Computed values

DFT (r2SCAN) run on orthorhombic Ag₃SbS₄ (Pmn2₁) finished: compression modulus = 51 GPa
DFT (r2SCAN) run on Ti3Co3Al (Cmcm) finished: cell volume per atom = 13.6 Å^3/atom
DFT (r2SCAN) run on hexagonal GaYO₃ (P6₃cm) finished: ΔHf = -2.99 eV/atom
DFT (r2SCAN) run on triclinic Ti₉ScN₁₀ (P1̄) finished: ΔHf = -1.96 eV/atom